First-principles data

## VLiSe3 (space group Cm)
PET-MAD-S 1.6 (machine-learned potential) results
shear modulus (VRH average): 6.38 GPa
VRH-averaged elastic modulus E: 17.04 GPa
Poisson's ratio ν_H in the Hill approximation: 0.336
aggregate compressional wave velocity V_P: 2.611 km/s
aggregate shear-wave velocity V_S: 1.298 km/s
θ_D from the mean sound velocity: 146.7 K

## Cd3Mg3S5Te (space group P3m1)
SevenNet-0 (machine-learned potential) results
shear modulus (VRH average): 14.56 GPa
VRH-averaged elastic modulus E: 39.64 GPa
elastic constant C11: 67.28 GPa
elastic constant C12: 39.23 GPa
elastic constant C13: 34.61 GPa
elastic constant C33: 78.50 GPa

## Cr2Sr3O6 (space group I4/mmm)
PET-OMat-S (machine-learned potential) results
shear modulus (VRH average): 63.92 GPa
VRH-averaged elastic modulus E: 161.4 GPa
elastic constant C11: 210.4 GPa
elastic constant C12: 94.09 GPa
elastic constant C13: 54.23 GPa
elastic constant C33: 199.3 GPa

## CuBaF4 (space group P4/mbm)
PBEsol results
shear modulus (VRH average): 21.69 GPa
VRH-averaged elastic modulus E: 58.10 GPa
largest atomic spin magnetic moment: 0.704 μ_B
Poisson's ratio ν_H in the Hill approximation: 0.340
aggregate compressional wave velocity V_P: 4.326 km/s
aggregate shear-wave velocity V_S: 2.132 km/s

## MgPdO3 (space group R-3)
PBEsol results
shear modulus (VRH average): 74.85 GPa
VRH-averaged elastic modulus E: 195.8 GPa
elastic constant C11: 286.6 GPa
elastic constant C12: 134.0 GPa
elastic constant C13: 119.8 GPa

## AlHgAsSe (space group R3m)
SevenNet-0+D3(BJ) (machine-learned potential) results
shear modulus (VRH average): 18.27 GPa
VRH-averaged elastic modulus E: 49.58 GPa
elastic constant C11: 79.52 GPa
elastic constant C12: 41.27 GPa
elastic constant C13: 43.59 GPa
elastic constant C33: 109.0 GPa

## Sn3OsFe2Nb3Li3 (space group Imm2)
MACE-MPA-0 (machine-learned potential) results
shear modulus (VRH average): 77.59 GPa
VRH-averaged elastic modulus E: 200.9 GPa
Γ-point frequency of the computational cell's topmost phonon branch: 473.4 1/cm
excess enthalpy over a mechanical mixture of F-43m LiNbFeSn and F-43m LiNbOsSn: 2.364 meV per atom
Poisson's ratio ν_H in the Hill approximation: 0.294
aggregate compressional wave velocity V_P: 5.457 km/s

## Cr7Mn (space group I4/mmm)
PET-OMat-S (machine-learned potential) results
shear modulus (VRH average): 115.2 GPa
VRH-averaged elastic modulus E: 286.0 GPa
elastic constant C11: 330.2 GPa
elastic constant C12: 137.5 GPa
elastic constant C13: 84.35 GPa
elastic constant C33: 385.8 GPa